DFT results

compound; system; theory; remark; shortest Hf–O bond length [Å]; maximum bond distance r_max(Hf–O) [Å]; Hf(surface)-I(adsorbate) bond distance [Å]
hydroxylated monoclinic HfO2(-111), with 2.3 terminal OH and 2.3 bridging OH per nm²; "surface Hf atom (bonded to 6 O, and to I of the adsorbate; 1.8 Å below the adsorbate-free surface's top heavy atom; one of 2 alike) beside reacted SiI4 (split into I3Si (on Hf and O) and I (on Hf)), coverage 0.76 per nm²"; r²SCAN+rVV10; other products may be lower; 2.07; 2.29; 3.07